Calculated properties

aminated monoclinic HfO2(001), with 3.8 bridging NH2 and 3.8 bridging OH per nm², surface Hf atom (bonded to 6 O; 1.7 Å below the adsorbate-free surface's top heavy atom) beside reacted O3 (split into HO2 (with H from the slab, on Hf) and H2NO (with NH2 from the slab, with no bond to the surface)), coverage 0.95 per nm² | PBEsol ΔSCF on r2SCAN+rVV10 geometries (remark: its lab check passed, but had no case like this; the surface is metastable, as it has a lower form; its calibration, in a metal, may not carry over; other products may be lower; less sure for a transition metal in a compound) | Hf 4f7/2 core-level binding energy (CLBE, from the surface's pre-adsorption vacuum level, aligned to one measured peak) 20.46 eV